{"compound": "Al₅Fe₆Ge", "space_group": "P2/m, monoclinic", "method": "DFT (r2SCAN)", "elastic stiffness constant C46 [GPa]": 2.7}
{"compound": "ZrKTe₂", "space_group": "R3m, rhombohedral", "method": "r2SCAN+rVV10", "elastic stiffness constant C12 [GPa]": 20.4}